crystal	case	theory	remark	ΔE of ligand uptake [eV]
amorphous-phase SiO2, θ(F) = 4.1 nm⁻²	reaction Si* + F* + HI(g) → SiI* + HF(g) at a top Si atom (originally bonded to 3 O and 1 F), periodic surface cell, 1.45 nm² in area	r2SCAN+rVV10	not checked against measurements; one patch of a glass that a learned potential made	0.81
amorphous GaF3 model	reaction Ga(CH3)* + F* + Al(CH3)3(g) → Ga(CH3)2* + AlF(CH3)2(g) at a top Ga atom (originally bonded to 5 F), periodic surface cell, 1.39 nm² in area	rev-vdW-DF2//r2SCAN+rVV10	not checked against measurements; a state may be metastable; one site of one small amorphous model	-0.35
HfF4(100) surface	reaction Hf(OCH3)2* + F* + Si(CH3)3(OCH3)(g) → Hf(OCH3)3* + SiF(CH3)3(g) at a top Hf atom (originally bonded to 6 F), periodic surface cell, 1.52 nm² in area	rev-vdW-DF2//r2SCAN+rVV10	not checked against measurements; a state may be metastable	-0.07
fluorinated monoclinic ZrO2(-111) surface at a F coverage of 18.0 nm⁻²	reaction Zr* + F* + Ga(NMe2)3(g) → Zr(NMe2)* + GaF(NMe2)2(g) at a top Zr atom (originally bonded to already come out onto the surface, 6.4 Å from its site, and has 6 F), rebuilt surface, 1.33 nm² simulation cell	r2SCAN+rVV10	not checked against measurements; includes a rearrangement of the surface; the surface has many rebuilt forms, and lower ones may exist; the surface is metastable, as it has a lower form	-0.01
fluorinated monoclinic ZrO2(-111) surface at a F coverage of 18.0 nm⁻²	reaction Zr(OCH3)* + F* + CH3OH(g) → Zr(OCH3)2* + HF(g) at a top Zr atom (originally bonded to already come out onto the surface, 6.4 Å from its site, and has 6 F), rebuilt surface, 1.33 nm² simulation cell	HSE06-D3(BJ)//r2SCAN+rVV10	not checked against measurements; includes a rearrangement of the surface; the surface has many rebuilt forms, and lower ones may exist; the surface is metastable, as it has a lower form	-0.05
MnCl2(10-14) surface	reaction Mn* + PMe3(g) → Mn(PMe3)* at a top Mn atom (originally bonded to 5 Cl), periodic surface cell, 1.58 nm² in area	r2SCAN+rVV10	not checked against measurements	-1.26
fluorinated β-Ga2O3(010), with 11.6 F per nm²	reaction Ga* + F* + iPrOH(g) → Ga(OiPr)* + HF(g) at a top Ga atom (originally bonded to 3 F and 2 O), 1.37 nm² cell	ωB97M-V//r2SCAN+rVV10	not checked against measurements; the surface is metastable, as it has a lower form	-0.54
α-Al2O3 (0001), clean surface	reaction Al(acnac)2* + Hacnac(g) → Al(acnac)3* + H* (on O) (acnac = 4-iminopent-2-en-2-olate) at a top Al atom (originally bonded to 3 O), periodic surface cell, 1.37 nm² in area	rev-vdW-DF2//r2SCAN+rVV10	not checked against measurements; a state may be metastable; crowded by its periodic images	-1.69
CaF2(111) surface	reaction Ca(hfac)* + F* + Hhfac(g) → Ca(hfac)2* + HF(g) at a top Ca atom (originally bonded to 7 F), periodic surface cell, 1.52 nm² in area	RPBE//r2SCAN+rVV10	not checked against measurements	1.12
alpha-AlF3(11-20)	reaction Al(CH3)2* + F* + CH4(g) → Al(CH3)3* + HF(g) at a top Al atom (originally bonded to 5 F), periodic surface cell, 1.39 nm² in area	rev-vdW-DF2//r2SCAN+rVV10	not checked against measurements; a state may be metastable; includes a rearrangement of the surface	2.54
SrF2(111) surface	reaction Sr* + F* + Hacac(g) → Sr(acac)* + HF(g) at a top Sr atom (originally bonded to 7 F), periodic surface cell, 1.29 nm² in area	HSE06-D3(BJ)//r2SCAN+rVV10	not checked against measurements	0.33
SnF4(001) surface	reaction Sn* + F* + HNMe2(g) → Sn(NMe2)* + HF(g) at a top Sn atom (originally bonded to 6 F), periodic surface cell, 1.65 nm² in area	rev-vdW-DF2//r2SCAN+rVV10	not checked against measurements	-0.07
NiCl2(10-14) surface	reaction Ni* + Cl* + HCOOH(g) → Ni(HCOO)* + HCl(g) at a top Ni atom (originally bonded to 5 Cl), periodic surface cell, 1.44 nm² in area	RPBE//r2SCAN+rVV10	not checked against measurements	0.64
amorphous HfF4	reaction HfBr3* + F* + HBr(g) → HfBr4* + HF(g) at a top Hf atom (originally bonded to 6 F), 1.39 nm² cell	ωB97M-V//r2SCAN+rVV10	not checked against measurements; a state may be metastable; one site of one small amorphous model	0.87
clean (111) surface of bixbyite Sc2O3	reaction Sc* + Hacac(g) → Sc(acac)* + H* (on O) at a top Sc atom (originally bonded to 5 O), periodic surface cell, 1.67 nm² in area	rev-vdW-DF2//r2SCAN+rVV10	not checked against measurements; a state may be metastable	-1.98
CoCl2(10-14) surface	reaction Co* + Cl* + Hacac(g) → Co(acac)* + HCl(g) at a top Co atom (originally bonded to 5 Cl), periodic surface cell, 1.49 nm² in area	RPBE//r2SCAN+rVV10	not checked against measurements	0.84
fluorinated bixbyite In2O3(111), with 3.4 F per nm²	reaction In(Me2amd)2* + F* + H(Me2amd)(g) → In(Me2amd)3* + HF(g) (Me2amd = N,N'-dimethylacetamidinate) at a top In atom (originally bonded to 3 O and 3 F), 1.78 nm² cell	RPBE//r2SCAN+rVV10	not checked against measurements; a state may be metastable	2.03
bare a-HfO2	reaction Hf* + HCOOH(g) → Hf(HCOO)* + H* (on O) at a top Hf atom (originally bonded to 5 O), periodic surface cell, 1.19 nm² in area	rev-vdW-DF2//r2SCAN+rVV10	not checked against measurements; one patch of a glass that a learned potential made	-2.49
MgCl2(10-14) surface	reaction Mg* + Cl* + H2O(g) → Mg(OH)* + HCl(g) at a top Mg atom (originally bonded to 5 Cl), periodic surface cell, 1.56 nm² in area	RPBE//r2SCAN+rVV10	not checked against measurements	-0.01
NiF2(110)	reaction Ni* + F* + HCl(g) → NiCl* + HF(g) at a top Ni atom (originally bonded to 5 F), 1.20 nm² cell	ωB97M-V//r2SCAN+rVV10	not checked against measurements; a state may be metastable	0.06
Ir(111) + adatom	reaction Ir* + Hacac(g) → Ir(acac)* + 0.5 H2(g) at the added Ir atom (originally bonded to 3 Ir), periodic surface cell, 1.59 nm² in area	r2SCAN+rVV10	not checked against measurements	-2.02
ScF3(100) at its sixfold site	reaction ScI* + F* + HI(g) → ScI2* + HF(g) at a top Sc atom (originally bonded to 6 F), 1.62 nm² cell	RPBE//r2SCAN+rVV10	not checked against measurements	0.28
β-ZrF4(100) slab with one ZrF4 unit added	reaction Zr* + TMEDA(g) → Zr(TMEDA)* (TMEDA = tetramethylethylenediamine) at the added Zr atom (originally bonded to 6 F), periodic surface cell, 1.54 nm² in area	r2SCAN+rVV10	not checked against measurements	-2.88
LaF3(0001) surface	reaction La(NMe2)* + F* + Ga(NMe2)3(g) → La(NMe2)2* + GaF(NMe2)2(g) at a top La atom (originally bonded to 9 F), periodic surface cell, 1.33 nm² in area	HSE06-D3(BJ)//r2SCAN+rVV10	not checked against measurements; a state may be metastable	0.93
ZnF2(110) with one added ZnF2 unit	reaction Zn* + F* + Sn(acac)2(g) → Zn(acac)* + SnF(acac)(g) at the added Zn atom (originally bonded to 5 F), periodic surface cell, 1.65 nm² in area	HSE06-D3(BJ)//r2SCAN+rVV10	not checked against measurements	-1.19
YF3(010) surface	reaction Y(acac)2* + F* + Hacac(g) → Y(acac)3* + HF(g) at a top Y atom (originally bonded to 8 F), periodic surface cell, 1.66 nm² in area	r2SCAN+rVV10	not checked against measurements; a state may be metastable	0.43
surface-fluorinated rutile-type SnO2(110) with an areal F density of 9.3 nm⁻²	reaction Sn(HCOO)* + F* + HCOOH(g) → Sn(HCOO)2* + HF(g) at a top Sn atom (originally bonded to 5 O and 1 F), periodic surface cell, 1.29 nm² in area	HSE06-D3(BJ)//r2SCAN+rVV10	not checked against measurements; a state may be metastable; sensitive to the slab's thickness	0.80
LiF(100)	reaction Li* + F* + SiCl4(g) → LiCl* + SiFCl3(g) at a top Li atom (originally bonded to 5 F), 1.18 nm² cell	rev-vdW-DF2//r2SCAN+rVV10	not checked against measurements	-0.11
Rh(111) + adatom	reaction RhCl2(CO)* + CO(g) → RhCl2(CO)2* at the added Rh atom (originally bonded to 3 Rh), periodic surface cell, 1.55 nm² in area	RPBE//r2SCAN+rVV10	not checked against measurements; a state may be metastable; its electronic state is in doubt; r2SCAN+rVV10's magnetism here may be an artefact	-1.69
unmodified (10-10) surface of B4-type (wurtzite) ZnO	reaction ZnCl2* + PEt3(g) → ZnCl2(PEt3)* at a top Zn atom (originally bonded to 3 O), periodic surface cell, 1.34 nm² in area	ωB97M-V//r2SCAN+rVV10	not checked against measurements; a state may be metastable	-1.65
amorphous AlOF model	reaction AlI2* + F* + HI(g) → AlI3* + HF(g) at a top Al atom (originally bonded to 4 F and 2 O), rebuilt surface, 1.39 nm² simulation cell	RPBE//r2SCAN+rVV10	not checked against measurements; a state may be metastable; one site of one small amorphous model	1.78
Mo(110) + adatom	reaction Mo(CO)3* + CO(g) → Mo(CO)4* at the added Mo atom (originally bonded to 4 Mo), periodic surface cell, 1.75 nm² in area	r2SCAN+rVV10	not checked against measurements; a state may be metastable; a structure isn't fully relaxed	-1.54